First-principles data

According to PBEsol, Mg2RuIrZn2 (Amm2) (superlattice, 1/1 stacking) has a density of 9.006 g/cm³, a mean distance to the nearest neighbour of 2.656 Å, a lattice constant a of 4.312 Å, a lattice constant b of 2.995 Å, a lattice constant c of 13.50 Å and a mean distance from Ir to its 12 nearest neighbours of 2.745 Å.

According to HSE06, bismuth orthotantalate (BiTaO4) (I41/amd) has a density of 7.991 g/cm³, a mean distance to the nearest neighbour of 1.934 Å, a lattice constant a of 7.451 Å, a lattice constant c of 6.796 Å and a mean distance from Ta to its 4 nearest neighbours of 1.847 Å. Measurements on BiTaO4 (phase not stated) find a density of 9.149 g/cm³ (from XRD lattice parameters).

According to r2SCAN, InSnCu2 (P-6m2) (superlattice, 3/3 stacking) has a density of 8.080 g/cm³, a mean distance to the nearest neighbour of 2.595 Å, a lattice constant a of 4.126 Å, a lattice constant c of 15.08 Å, a mean distance from Sn to its 6 nearest neighbours of 2.693 Å and a mean distance from In to its 6 nearest neighbours of 2.694 Å.

According to PBEsol, manganese monoselenide (MnSe) (P63/mmc) (remark: not the ground state) has a density of 6.409 g/cm³, a mean distance to the nearest neighbour of 2.592 Å, a lattice constant a of 3.760 Å, a lattice constant c of 5.667 Å and a mean distance from Mn to its 6 nearest neighbours of 2.592 Å. In the lab, MnSe (cubic, Fm-3m) shows a density of 5.35 g/cm³.

According to HSE06, MgCdAt4 (P2221) (2 + 2 superlattice) has a density of 5.565 g/cm³, a mean distance to the nearest neighbour of 2.863 Å, a lattice constant a of 6.881 Å, a lattice constant b of 12.29 Å, a lattice constant c of 6.891 Å and a mean distance from Mg to its 4 nearest neighbours of 2.844 Å.

At the r2SCAN level, CoRuCuAl2 (P4mm) (1 + 1 superlattice) shows a density of 7.505 g/cm³, a mean distance to the nearest neighbour of 2.497 Å, a lattice constant a of 2.901 Å, a lattice constant c of 14.60 Å, a mean distance from Ru to its 8 nearest neighbours of 2.565 Å and a mean distance from Co to its 8 nearest neighbours of 2.478 Å.

According to r2SCAN, Sn2MoWO8 (Imm2) (superlattice, 1/1 stacking) has a density of 7.489 g/cm³, a mean distance to the nearest neighbour of 2.013 Å, a lattice constant a of 6.629 Å, a lattice constant b of 6.685 Å, a lattice constant c of 6.457 Å and a mean distance from Mo to its 6 nearest neighbours of 2.088 Å.

According to r2SCAN, Fe3AlSiGe (Pmma) (superlattice, 2/2 stacking) has a density of 7.421 g/cm³, a mean distance to the nearest neighbour of 2.369 Å, a lattice constant a of 3.963 Å, a lattice constant b of 8.391 Å, a lattice constant c of 7.947 Å and a mean distance from Si to its 8 nearest neighbours of 2.386 Å.

At the PBEsol level, LaYCd6 (P4/mmm) (3 + 3 superlattice) shows a density of 8.164 g/cm³, a mean distance to the nearest neighbour of 3.084 Å, a lattice constant a of 5.055 Å, a lattice constant c of 21.54 Å, a mean distance from Y to its 8 nearest neighbours of 3.064 Å and a mean distance from La to its 8 nearest neighbours of 3.137 Å.

At the r2SCAN level, HfBiSb (P4/nmm) (superlattice, 1/1 stacking) shows a density of 10.85 g/cm³, a mean distance to the nearest neighbour of 2.974 Å, a lattice constant a of 4.228 Å, a lattice constant c of 8.719 Å, a mean distance from Sb to its 5 nearest neighbours of 3.089 Å and a mean distance from Bi to its 5 nearest neighbours of 3.036 Å.

At the r2SCAN level, Ti2PdIrSiGe (Pm) (superlattice, 1/1 stacking) shows a density of 9.159 g/cm³, a mean distance to the nearest neighbour of 2.496 Å, a lattice constant a of 6.344 Å, a lattice constant b of 3.827 Å, a lattice constant c of 7.394 Å and a β of the conventional cell of 90.04 °.

At the PBEsol level, MgCd2Al (Cmcm) shows a density of 5.726 g/cm³.